Calculated properties

vdW-DF3-opt1 gives trigonal BiHgCsF$_{6}$ (P3, trigonal) an enthalpy of formation of -2.28 eV per atom. DFT (PBEsol) predicts that tetragonal AgZnScY (P4mm, tetragonal) has an elastic constant C$_{13}$ of 65.02 GPa, an elastic constant C$_{33}$ of 107.8 GPa, an elastic constant C$_{44}$ of 42.56 GPa, a directionally averaged bare plasma frequency of 3.121 eV, an unscreened plasma energy in the basal plane of 3.496 eV and an intraband plasma frequency ω$_{p}$ (E ∥ c) of 2.186 eV. r2SCAN+D3(BJ) predicts that monoclinic SnCdO$_{3}$ (P2$_{1}$/m, monoclinic) has a lowest zone-center optical phonon frequency (negative if imaginary) of 55.04 cm⁻¹, an orientationally averaged electronic relative permittivity ε$_{r}$,∞ of 3.983 and a directionally averaged long-wavelength refractive index of 1.996. DFT (PBEsol) gives BaRhCu2 (R-3m) a near-Fermi-level density of states (DOS, window half-width ≈ 0.2 eV) of 0.515 states/eV per atom, an average Fermi velocity of 4.706 10⁵ m/s, a G$_{Hill}$ of 25.21 GPa, a Hill Young's modulus E$_{H}$ of 67.74 GPa, an elastic constant C$_{11}$ of 172.9 GPa and an elastic constant C$_{12}$ of 77.61 GPa.